We ran transition-state theory on optB88-vdW//r2SCAN+rVV10 on the reaction [C4H11N]* + MoO2Cl2 → [C4H11N]·MoO2Cl2 at a full inhibitor layer of butylamine (bound by BuNH2 → C4H11N*; 1.7 per nm²), less one molecule per cell, on a-Si3N4 with 4.3 NH2/nm² and 4.3 NH/nm² (1.16 nm² cell, gas at 10 Pa) (remark: not checked against measurements; its edge-sharing tetrahedra may be unusually reactive; one patch of a glass that a learned potential made; the reference layer relaxed to a lower form; the slab has a lower form; with estimated vibrations) and found that its log10 of the rate constant of the reaction from the adsorbed state in s⁻¹ (400 °C) is -1.2.
We ran r2SCAN-D4//ωB97X-D3(BJ) on gas-phase Si(NCO)2⁺ production via e⁻ + Si(NCO)3 → Si(NCO)2⁺ + NCO + 2e⁻ (remark: not checked against measurements) and found that its thermochemical threshold energy at 0 K is 12.31 eV.
We ran r2SCAN + transition-state theory on oxygen vacancy (V_O) in amorphous indium gallium zinc oxide with In:Ga:Zn = 1:4:1 (174-atom sample no. 4) (remark: a learned potential made the glass; not checked against measurements) and found that its activation energy of the defect's diffusivity (charge +2, 100 to 400 °C) is 0.88 eV and its log10 of the diffusivity's Arrhenius prefactor in cm²/s (charge +2, 100 to 400 °C) is -1.3.
We ran transition-state theory on rev-vdW-DF2//r2SCAN+rVV10 (no better than guessing on published processes) on the initial uptake of tricarbonyl(trimethylenemethane)ruthenium after the inhibitor 2,2,6,6-tetramethyl-3,5-heptanedione (enol) (100 Pa; a full layer wherever it stays) on clean Ru(0001) vs. amorphous SiO2 with 4.1 OH/nm² (precursor at 10 Pa) (remark: this method missed its lab check on sticking probabilities; first steps on ideal surfaces, not a film's selectivity; one patch of a glass that a learned potential made; the limits are for a further step that takes 1 s or no time; the reference surface relaxed to a lower form; the slab has a lower form; this approach missed its lab check on selectivity; uptake on Ru(0001) is rough; uptake on SiO2 is rough) and found that its lower limit of log10 of the uptake rate on Ru(0001) over that on SiO2 (250 °C) is -12.7, its lower limit of log10 of the uptake rate on Ru(0001) over that on SiO2 (350 °C) is -10.6, its upper limit of log10 of the uptake rate on Ru(0001) over that on SiO2 (250 °C) is -10.4 and its upper limit of log10 of the uptake rate on Ru(0001) over that on SiO2 (350 °C) is -6.6.
We ran DFT-PBEsol on Pca21-phase HfO2 with yttrium on 6.25% of its cation sites, 1.56% of its O sites vacant to compensate and a further 1.56% vacant without compensation (stress-free, one quasi-random Hf30Y2O62 cell, uniform polarization reversal with the polar and spacer layers swapping roles) (remark: not checked against measurements) and found that its switching barrier is 60.5 meV per formula unit, its energy of the reversed state relative to the start, with the dopants left in place is 8.4 meV per formula unit and its spontaneous polarization (half the charge switched along c) is 53.1 μC/cm².
When Zr-doped CaTiO3 perovskite (5 Zr replacing Ti per 8 f.u.) (one quasi-random cell, stress-free, space group P1) is calculated with DFT-PBEsol (remark: not checked against measurements), the lowest zone-center optical phonon (40-atom cell, no LO-TO splitting) is 73 cm-1 and the highest zone-center optical phonon (40-atom cell, no LO-TO splitting) is 777 cm-1.
When an O atom (bonded to 1 Si at 1.64 Å and 2 Ga at 2.04 to 2.08 Å; 1.3 Å into the β-Ga2O3 from the interface) in a stack of amorphous SiO2 on (-201) β-Ga2O3 is calculated with r2SCAN ΔSCF on HSE06 geometries (remark: atoms' shifts narrowly missed their lab check; one small model of the interface), the core-level O 1s binding-energy shift (relative to the mean line inside the β-Ga2O3) is 0.74 eV.
We ran ωB97M-V//ωB97X-D3(BJ) on the gas-phase dissociation Mo(allyl)3⁺ → Mo(allyl)2⁺ + allyl (remark: not checked against measurements; a ground state's spin is unsure) and found that its dissociation energy at 0 K is 2.48 eV.
We ran r2SCAN-D4//ωB97X-D3(BJ) on the gas-phase electron–SbO(OH) collision process yielding the Sb(OH)⁺ fragment ion, a neutral O atom and 2 free electrons (remark: not checked against measurements) and found that its thermochemical threshold energy at 0 K is 12.92 eV.
We ran r2SCAN with semicore states on an O atom (bonded to 1 In and 3 Zn at 1.94 to 2.23 Å) in amorphous InGaZnO4 cooled from the melt at 3 K/ps (defect-free, quenched sample 8) (remark: such values missed their lab check; a learned potential made the glass) and found that its quadrupole coupling C_Q of ¹⁷O is -2.33 MHz.
When the gas-phase reaction MoO2Br2 + Si(OH)2(OSiH3)2 → MoO(OSi(OH)(OSiH3)2)(OH)Br2 (second reactant: a molecular model of a geminal silanol; surface modeled: silica) is calculated with PW6B95-D3(BJ)//ωB97X-D3(BJ) (remark: not checked against measurements), the reaction enthalpy at 298 K is -37.4 kJ/mol.
We ran a collision-limit estimate on ωB97M-V//PBE0-D3(BJ) on the gas-phase reaction Mo(NEtMe)5 → Mo(NEtMe)4 + NEtMe (remark: not checked against measurements) and found that its log10 of an upper bound on the high-pressure rate constant in s⁻¹ (200 °C) is 8.7, its log10 of an upper bound on the high-pressure rate constant in s⁻¹ (300 °C) is 10.7 and its log10 of an upper bound on the high-pressure rate constant in s⁻¹ (400 °C) is 12.0.
We ran DFT-PBEsol on rhombohedral strontium subnitride (R-3m, #166) (r2SCAN structure) (remark: without dispersion, so weakly bound layers or chains may lie too far apart) and found that its ballistic conductance per area (across the (0001) plane) is 0.0847 ×10¹⁵ S/m², its ballistic conductance per area (across the (10-10) plane) is 0.251 ×10¹⁵ S/m², its ballistic conductance per area (across the (11-20) plane) is 0.251 ×10¹⁵ S/m² and its ballistic conductance per area (across the (10-11) plane) is 0.249 ×10¹⁵ S/m².
We ran rev-vdW-DF2 on *CH3CH2I → *CH2CH2I + *H on CH2CHCH2*-precovered Mo(110), 2.7 CH2CHCH2* nm⁻² (1.12 nm² cell) (remark: this method missed its lab check on clean surfaces' barriers; the barrier may be too high, as the path starts above the reactants' lowest state; the clean surface's value is doubtful; the saddle is mainly another motion than the bond's breaking; further bonds break past the saddle) and found that its energy of the transition state less that on the clean surface, both relative to the gas is 0.62 eV.
We ran rev-vdW-DF2 on a 0°-aligned MoSe2/MoSe2 bilayer (bottom layer AbA, top layer BcB) (at -2% biaxial strain, sites lettered from the bottom, anions in capitals) (remark: not checked against measurements) and found that its valence band maximum relative to the vacuum above is -5.448 eV and its conduction band minimum relative to the vacuum above is -4.221 eV.
When interstitial Mo in rhombohedral Sb2Te3 (R-3m) is calculated with DD-RSH-CAM (remark: this charge state isn't settled), the distance from the Mo atom to its nearest neighbour, Te (charge +2) is 2.84 Å and the distance from the Mo atom to its nearest neighbour, Sb (charge 0) is 2.74 Å.
When cyclo[C(C)CCHCHCH]_ad → CCHCHCHCC_ad on the (211) surface of Ir is calculated with harmonic transition-state theory on optB88-vdW//rev-vdW-DF2 (remark: the same calculation in rev-vdW-DF2 missed its lab check on barriers), the log10 of the forward rate constant in s⁻¹ (200 °C) is -0.2, the log10 of the forward rate constant in s⁻¹ (300 °C) is 2.2, the log10 of the forward rate constant in s⁻¹ (400 °C) is 3.9 and the log10 of the backward rate constant in s⁻¹ (300 °C) is 2.5.
When the surface reaction Al(CH3)2(ads) + RhCl(CO)2(ads) → Al(CH3)2Cl(ads) + Rh(CO)2(ads) on Rh(211) is calculated with r2SCAN+rVV10//rev-vdW-DF2 (remark: this method puts whole depositions too far uphill; the slab's lower magnetic state isn't used), the reaction energy (each species adsorbed separately) is 0.13 eV.
We ran HSE06 ΔSCF on r2SCAN+rVV10 geometries on a surface Hf atom (bonded to 4 F and 4 O; 2.3 Å below the adsorbate-free surface's top heavy atom) beside intact adsorbed MoO2Cl2 on HfO2(-111) (monoclinic, fluorinated, F coverage 18.3 nm⁻²) (coverage 0.76 per nm²) (remark: its lab check passed, but had no case like this; the surface is metastable, as it has a lower form; its calibration, in a metal, may not carry over; a bond of the surface opens; less sure for a transition metal in a compound) and found that its core-level Hf 4f7/2 binding energy (from the vacuum level of the adsorbate-free surface, calibrated to one measured line) is 25.03 eV.
When tBuCOOH adsorbed on Ru(0001), with a quarter layer of O in hcp hollows (2×2) (coverage 0.99 per nm², intact) is calculated with r2SCAN+rVV10 (remark: not checked against measurements), the adsorption energy (negative if bound) is -1.58 eV.
We ran CCSD(T)//ωB97X-D3(BJ) on the gas-phase dissociative ionization e⁻ + GeMe2Et → GeMe2⁺ + C2H5 + 2 e⁻ (remark: not checked against measurements) and found that its thermochemical threshold energy at 0 K is 9.88 eV.
When a F interstitial defect paired with a C-for-O substitution in α-quartz silicon dioxide (charge 0, spin 1/2, about C1 symmetry, nucleus: O with 2 Si at 1.61 to 1.62 Å, 2.74 Å from the atom with the most spin) is calculated with r2SCAN on HSE06 geometries, the quadrupole coupling eQVzz/h of ¹⁷O is -4.89 MHz and the net spin on the atom (in its Voronoi cell) is 0.015 electrons.
When a Zn atom (neighbours O at 1.98, 1.99 and 2.13 Å; H at 1.63 Å; nearest metal Ga at 2.97 Å; 1.63 Å from the defect) at interstitial H (charge -1; as H on metal; nearest metals Zn at 1.6 Å, Ga at 1.8 Å, Zn at 2.8 Å, Zn at 2.9 Å and Ga at 2.9 Å) in amorphous multicomponent oxide with In, Ga and Zn cations in a mole ratio of 1:3:2 is calculated with DFT-r2SCAN (remark: such values missed their lab check; a learned potential made the glass; usually not the lowest form at this charge), the quadrupole coupling C_Q of ⁶⁷Zn is 21.8 MHz and the field-gradient asymmetry η is 0.27.
When magnesium-doped Hf0.5Zr0.5O2 in the polar Pca2_1 phase, Mg on 3.12% of cation sites with compensating V_O on 1.56% of O sites (stress-free, one quasi-random Zr16Hf15MgO63 cell, single domain, axis 1 the long one and 3 along the polarization as counted from fluorite) is calculated with DFT (LDA) (remark: not checked against measurements), the piezoelectric constant e33 is -1.44 C/m², the piezoelectric constant e31 is -1.00 C/m², the piezoelectric constant e32 is -1.47 C/m², the piezoelectric constant e15 is -0.15 C/m² and the piezoelectric constant e24 is 0.75 C/m².